DFT results

At the MS1 level, a Pb-for-Zr substitution (8-fold site) in Ge3 O1 Zr5 [No. 162] (1 in every 30 substituted) shows a density of states within about 0.4 eV of the Fermi energy of 0.460 states/eV per atom.

At the MS-PBEl level, the (100) facet of Al1 Ba1 Pd2 [No. 59] (8.6 Å thick film) shows a vacuum work function of 2.98 eV.

According to MS1, the (100) facet of Ni3 V1 [No. 59] (8.1 Å thick film) (remark: doubtful: it includes the strain energy of another functional's geometry) has a specific surface energy of 2.50 J/m2.

At the HISS level, Al5 Mo1 Ru6 [No. 71] shows a density of states within about 0.4 eV of the Fermi energy of 0.247 states/eV per atom.

At the r²SCAN level, the (100) facet of cobalt phosphoselenide [No. 29] (11.0 Å thick film) shows a specific surface energy of 1.14 J/m2.

At the r2SCAN+rVV10 level, the (11-20) facet of Cd1 K4 Mg1 Sn2 [No. 187] (10.4 Å thick film) shows an electron affinity of 2.58 eV.

At the PBEsol+SOC level, a neutral native Ti interstitial in F6 K1 Na1 Ti1 [No. 149] (calculated in a cell of 27 atoms) shows a total magnetization of the cell of 3.998 Bohr magnetons, a maximum spin magnetic moment on a single atom of 1.085 Bohr magnetons and a largest absolute orbital contribution to an atom's magnetic moment of 0.052 Bohr magnetons.

At the PBEsol level, the (110) facet of Al4 Rh1 Ru3 [No. 123] (10.5 Å thick film) shows a calculated Eg of 0.00 eV.

According to WC, Ga2Al3P3Sb2 [Imm2] has a calculated Eg of 0.85 eV.

According to r²SCAN, a (100) thin film of In3 Ru1 (~10 Å thick, outermost In replaced by Al) has a calculated Eg of 0.00 eV.

According to PBEsol, a neutral Ba vacancy (site 1 of 2) in Ba3 Fe2 Nb1 O9 [No. 164] (supercell size: 30 atoms, reference: pure elements) has an energy of formation of 7.39 eV.

At the LDA level, an Au-for-vanadium substitution in scheelite-type yttrium orthovanadate (1 in every 4 substituted) shows a total magnetization of the cell of 2 Bohr magnetons and a maximum spin magnetic moment on a single atom of 0.453 Bohr magnetons.

According to LDA, Sn substituting for Sb (site 2 of 2) in Y6As2Sb3Bi [P-1] (1 in 12) has a density of states within about 0.4 eV of the Fermi energy of 0.211 states/eV per atom.

According to PBEsol, the (10-11) facet of Ga4 Mn3 [No. 166] (7.1 Å thick film) has a density of states within about 0.2 eV of the Fermi energy of 0.536 states/eV per atom, an electron spin polarization in an energy window around EF of -27.62 % and a maximum spin magnetic moment on a single atom of 3.357 Bohr magnetons.

At the HSE06 level, a neutral P vacancy (site 3 of 3) in Ga8 N1 P7 [No. 146] (calculated in a cell of 32 atoms) shows a calculated widest gap in the density of states around EF of 0.514 eV and a calculated ε(lowest unoccupied) − ε(highest occupied) of 0.000 eV.

At the r2SCAN+rVV10 level, a Ti-for-Ta substitution in Ir1 Ta1 [No. 141] (1 in every 18 substituted) shows a ΔE_sub of -0.58 eV.